Calculations on monoclinic Hf0.5Zr0.5O2, space group P21/c, doped with holmium (18.8% of cation sites) and containing 4.69% compensating oxygen vacancies (zero stress, one Hf13Zr13Ho6O61 special quasirandom structure (SQS)) with LDA (remark: not checked against measurements) yield an ε∞ (mean) of 4.91.